A15 Mo<sub>3</sub>Pt was studied in DFT-LDA, where its density of states within about 0.4 eV of the Fermi level equals 1.021 states/eV per atom.